At the r2SCAN meta-GGA level, an O atom (bonded to 2 In and 1 Ga; 2.60 Å from the defect) at interstitial H (charge -1; as H on metal; nearest metals In at 1.7 Å, Ga at 1.9 Å, Ga at 2.9 Å, In at 3.4 Å and In at 3.5 Å) in a-InGaZnO₄ (remark: such values missed their lab check; a learned potential made the glass; usually not the lowest form at this charge) shows an oxygen-17 quadrupolar coupling C_Q of 3.75 MHz and an asymmetry parameter η of the electric field gradient tensor of 0.30.